Computed values

Calculations on hexagonal Al2 Ga6 Y1 (No. 191) with PET-OMat-S (machine-learned potential) yield a formation energy of -0.1 eV per atom.
Calculations on tetragonal Mo1 Se4 Sr1 (No. 141) with DFT-r2SCAN yield a formation energy of -1.0 eV per atom.
With DFT (LDA), we obtain for tetragonal Al1 Ga1 Se2 (No. 140) (remark: doubtful: it includes the strain energy of another functional's geometry) a formation energy of -0.6 eV per atom.
With DFT-r2SCAN, we obtain for SnGe3Si6 (I-4m2) a formation energy of 0.1 eV per atom.
With GAM, we obtain for BiNiO3 (R3c) a formation energy of -0.7 eV per atom.
Calculations on monoclinic Br6 Ge2 Sn1 (No. 12) with r²SCAN+rVV10 yield a formation energy of -0.8 eV per atom.
With RPA@r²SCAN, we obtain for β-RbCuC2 a formation energy of 0.2 eV per atom.
With PET-OMat-S (machine-learned potential), we obtain for tetragonal Cr2 Fe1 Pt9 (No. 123) a formation energy of -0.2 eV per atom.
Calculations on rhombohedral As1 I6 Li2 Tl1 (No. 148) with DFT-r2SCAN yield a formation energy of -0.9 eV per atom.
With SCAN+rVV10, we obtain for rhombohedral Ba1 Li4 Sb2 (No. 166) a formation energy of -0.9 eV per atom.
Calculations on tetragonal Co1 In1 Rh2 (No. 139) with RPA@PBEsol (remark: doubtful: it includes the strain energy of another functional's geometry) yield a formation energy of -0.1 eV per atom.
Calculations on Cd4Zn3S2Se5 (R3m) with DFT-r2SCAN yield a formation energy of -0.6 eV per atom.
Calculations on Mg2STe (P1) with SevenNet-l3i5 (machine-learned potential) yield a formation energy of -1.1 eV per atom.
With RPA@r²SCAN, we obtain for trigonal B1 N2 Sc1 (No. 156) (remark: doubtful: it includes the strain energy of another functional's geometry) a formation energy of -0.7 eV per atom.
Calculations on triclinic C14N2H6SeS (No. 1) with r²SCAN+D4 yield a formation energy of 0.0 eV per atom.
Calculations on cubic Si1 V1 (No. 225) with AM05 yield a formation energy of 0.0 eV per atom.